{"compound": "LaSBr", "space_group": "P21/c", "system": "(100) surface", "method": "the study of adsorption in HSE06+D4 (starting from r2SCAN's structures)", "adsorption energy E_ads of CO calculated using HSE06 with the D4 dispersion correction [eV]": -0.48}
{"compound": "thorium oxyselenide (ThOSe)", "space_group": "P4/nmm", "system": "(001) surface plane", "method": "the study of adsorption in HSE06+D4 (starting from r2SCAN's structures)", "adsorption energy E_ads of CO calculated using HSE06 with the D4 dispersion correction [eV]": -0.68}